DFT results

* KFe2As2 [I4/mmm], (101) surface, 7.2 Å film: PET-OMat-S (machine-learned potential) surface energy σ 0.80 J/m²
* WMoN2 [P3m1], O substituting for N (site 4 of 4), 1 in 16: PBEsol (remark: doubtful: it includes the strain energy of another functional's geometry) substitution energy -0.80 eV